formula	symmetry	functional	shear modulus [GPa]	Young's modulus [GPa]	experimental value
B3 Gd1 O6	R3	r2SCAN	105	265	-
TaW8Re4Si26 (tantalum tungsten rhenium silicide)	I4/m	r2SCAN	185	438	-
CoRh4Ge2 (cobalt rhodium germanide)	P4/mmm	r2SCAN	87	230	-
Mo3 O14 P4	P-1	r²SCAN+U	43	107	-
cubic LaCuO3	-	r²SCAN+U	111	278	-
Na3Mg2NbO6 (sodium magnesium niobium oxide)	C2/m	PBEsol	72	176	-
Li8MgNi intermetallic	P4mm	r2SCAN	10	25	-
BaSc2Se4 (barium scandium selenide)	Cmcm	r²SCAN+rVV10	34	85	-
Bi2Ni5Co4S8	C2/m	r²SCAN+rVV10	55	142	-
Al24 Ge4 O48 Sn1 Tc1	C2/m	r2SCAN	104	263	-
Si2C3H6	R-3c	r2SCAN	38	94	-
Sc2CoGe6 (scandium cobalt germanide)	Amm2	r2SCAN	57	142	-
Ba8Zn9Al2Si35	R3	r2SCAN	34	89	-
TaMo2Ga2B4 (tantalum molybdenum gallium boride)	Pmma	r2SCAN	157	389	-
Mg2Ir5BeB2 (magnesium iridium beryllium boride)	P4/mbm	r2SCAN	115	297	-
GaMoO3 (gallium molybdenum oxide)	R-3	r²SCAN+U	81	217	-
ScCu4In intermetallic	F-43m	LDA	73	187	-
cubic perovskite LiBaF3	-	r2SCAN	49	122	shear modulus 45.78 GPa (cubic, 293 K, Hill average of single-crystal elastic constants, ultrasonic pulse)
RbHf2N3 (rubidium hafnium nitride)	P-3m1	r2SCAN	85	212	-
Co3AlB (cobalt aluminum boride)	Pm-3m	r2SCAN	116	293	-
CaSc2O4 (calcium scandium oxide)	Fd-3m	r2SCAN	52	139	-
Al1 H2 O4 Tl1	Pc	r²SCAN+rVV10	39	103	-
B4 C17 Ti14 W4	P-3m1	r2SCAN	203	492	-
BaAc4NiS4 (barium actinium nickel sulfide)	Cmcm	PBEsol	30	78	-
NbP (niobium phosphide)	P-6m2	r2SCAN	119	296	-
Ag1 Se5 Ta35 Te5	P2	r²SCAN+rVV10	26	72	-
Ba4AgMo5O20 (barium silver molybdenum oxide)	P-1	r²SCAN+U	21	56	-
Pd3Te2 (palladium telluride)	Cmcm	r²SCAN+rVV10	29	80	-
Sr2Ca3V3O13	P-1	r²SCAN+rVV10	37	97	-
Heusler LuCo2Sn	-	r2SCAN	78	191	-
Ag3 Au1 Te8 Ti2 Tl4	P222	r²SCAN+rVV10	6	16	-
AcCo2Al9 intermetallic	P6/mmm	r2SCAN	63	155	-